| Crystal | Space group | System | lab value | Theory | Remark | Surface energy [J/m²] |
|---|---|---|---|---|---|---|
| orthorhombic HgSe (mercury selenide) | Pmmn | (100) face, 4.3 Å film | - | HSE06 | doubtful: it includes the strain energy of another functional's geometry | 0.10 |
| orthorhombic Sc5AlN6 (scandium aluminum nitride) | Cmmm | (010) face, 19.8 Å film | - | PBEsol | - | 1.21 |
| (010) orthorhombic intermetallic Mg3LaY2Ir3 surface | Amm2 | 18.8 Å film | - | r2SCAN | - | 1.31 |
| (010) monoclinic intermetallic La2PdNiCu surface | P21/m | 4.1 Å film | - | HSE06 | doubtful: it includes the strain energy of another functional's geometry | 0.99 |
| (010) monoclinic intermetallic TaW2Mo4 surface | Cm | 4.7 Å film | - | PET-OMAD-S (machine-learned potential) | - | 3.73 |
| trigonal Hf3TiBi2P2 (hafnium titanium bismuth phosphide) | P3m1 | (11-20) face, 5.6 Å film | - | HSE06 | doubtful: it includes the strain energy of another functional's geometry | 1.44 |
| orthorhombic Hf2WTiO8 (hafnium tungsten titanium oxide) | Immm | (001) face, 10.1 Å film | - | SevenNet-l3i5 (machine-learned potential) | - | 0.84 |
| (11-20) rhombohedral intermetallic Mg4RhPd2Au surface | R-3m | 11.1 Å film | - | MS-B86bl | doubtful: it includes the strain energy of another functional's geometry | 1.19 |
| (10-10) hexagonal intermetallic La6RhSn2 surface | P-62m | 22.0 Å film | - | SOGGA | doubtful: it includes the strain energy of another functional's geometry | 0.99 |
| monoclinic BaZrWN4 (barium zirconium tungsten nitride) | P21/m | (110) face, 8.0 Å film | - | PBEsol | doubtful: the cells may differ in a second way, such as a distortion that only some of them made, so their differences needn't come from the stated change | 0.85 |
| monoclinic In2Al3As5 (indium aluminum arsenide) | Cm | (010) face, 6.2 Å film | - | PBEsol | - | 0.73 |
| (010) monoclinic Al2Ga3P4Sb surface | Cm | 3.9 Å film | - | HISS | doubtful: it includes the strain energy of another functional's geometry | 0.68 |
| (010) beta-SrHN surface | - | 7.8 Å film | - | r2SCAN | - | 0.75 |
| (11-20) trigonal intermetallic Ba2MgSn6 surface | P-3m1 | 6.9 Å film | - | PBEsol | - | 0.61 |
| RuRh4Pt4 | I4/mmm | (100) surface, 16.3 Å film | - | HSE06 | doubtful: it includes the strain energy of another functional's geometry | 2.29 |
| orthorhombic LiFeN (lithium iron nitride) | Pmn21 | (100) face, 5.7 Å film | - | LDA | doubtful: it includes the strain energy of another functional's geometry | 2.27 |
| (110) tetragonal intermetallic TaMo surface | P4mm | 9.0 Å film | - | HSE06 | doubtful: it includes the strain energy of another functional's geometry | 3.00 |
| Tl2WBr6 | I4/m | (101) surface, 11.7 Å film | - | PBEsol | - | 0.07 |
| Hf2CuGe2 | C2/m | (100) surface, 8.9 Å film | - | PET-MAD-S 1.6 (machine-learned potential) | - | 1.95 |
| NaPSe3 | C2/m | (010) surface, 7.7 Å film | - | HSE06 | - | 0.16 |
| (11-20) trigonal TlCaSbCl6 surface | P312 | 7.0 Å film | - | r2SCAN | - | 0.18 |
| tetragonal ScZrSi (scandium zirconium silicide) | P4/nmm | (100) face, 16.0 Å film | - | WC | doubtful: it includes the strain energy of another functional's geometry | 1.77 |
| hexagonal HfRh3Ge2 (hafnium rhodium germanide) | P63/mmc | (10-10) face, 7.3 Å film | - | PBEsol | - | 2.08 |
| (11-20) trigonal intermetallic BaSr2Ca4 surface | P3m1 | 10.0 Å film | - | r2SCAN+SOC | doubtful: it includes the strain energy of another functional's geometry | 0.44 |
| (110) tetragonal intermetallic AgIn4 surface | I4/mmm | 9.3 Å film | - | r2SCAN | - | 0.42 |
| Sr5Se4Te | I4/m | (100) surface, 9.9 Å film | - | GAM | doubtful: it includes the strain energy of another functional's geometry | 0.44 |
| W | Pm-3n | (110) surface, 4.4 Å film | W (Im-3m): mean surface energy = 2.8 J/m² (solid-vapor surface) | r2SCAN | - | 3.76 |
| hexagonal ZrNi3Ge2 (zirconium nickel germanide) | P63/mmc | (10-10) face, 6.8 Å film | - | r2SCAN+rVV10 | doubtful: it includes the strain energy of another functional's geometry | 2.25 |
| (110) monoclinic intermetallic AgZn4 surface | C2/m | 10.5 Å film | - | LDA | doubtful: it includes the strain energy of another functional's geometry | 1.50 |
| (010) orthorhombic intermetallic Pd6AgZn2 surface | Fmmm | 10.9 Å film | - | PET-OMAD-S (machine-learned potential) | - | 1.80 |
| HfInSe2 | R3m | (11-20) surface, 5.4 Å film | - | r2SCAN | doubtful: it includes the strain energy of another functional's geometry | 0.55 |
| (110) cubic intermetallic CaCuBi surface | F-43m | 9.3 Å film | - | PBEsol | - | 0.82 |